| Formula | Case | Method | Remark | Result |
|---|---|---|---|---|
| hydrogen interstitial near the interface between orthorhombic Hf$_{0.5}$Zr$_{0.5}$O$_{2}$(100) and amorphous SiO$_{2}$ | 0.9 Å into the amorphous SiO2 from interface 1, bonded to 1 O at charge +1, bonded to 1 Si at charge -1 | TASK | one site in one model; the same calculation in HSE06 missed its lab check | (+1/-1) charge transition level above the VBM of orthorhombic Hf$_{0.5}$Zr$_{0.5}$O$_{2}$ 3.36 eV |
| an O vacancy near the interface of orthorhombic Hf0.5Zr0.5O2(100) on amorphous Al2O3 | 0.0 Å into the amorphous Al2O3 from interface 1, at a site bonded to 2 Al + 1 Hf + 1 Zr | hybrid DFT (HSE06) | one site in one model; the glass itself may hold the carrier; this method missed its lab check | (0/-1) charge transition level above the VBM of orthorhombic Hf$_{0.5}$Zr$_{0.5}$O$_{2}$ 5.29 eV; transition level below conduction band of orthorhombic Hf0.5Zr0.5O2 (0/-1) 0.27 eV; thermodynamic charge-state transition energy (0/-1) measured from the valence band top of amorphous Al$_{2}$O$_{3}$ 4.96 eV; CTL (0/-1) depth below the a-Al$_{2}$O$_{3}$ CBM 0.48 eV |